{"formula": "monoclinic HfO2", "case": "Na_Hf, charge -2, spin 1/2, about C1 symmetry, nucleus: Hf with 7 O at 1.94 to 2.28 Å, 2.1 Å from the atom with the most spin", "xc": "r2SCAN on HSE06 geometries", "remark": "this charge is never the stable one; the isotropic part lacks core polarization", "¹⁷⁷Hf isotropic hyperfine parameter a_iso [MHz]": -18.9, "axial part (A∥ − A_iso)/2 of the ¹⁷⁷Hf hyperfine tensor [MHz]": 1.52}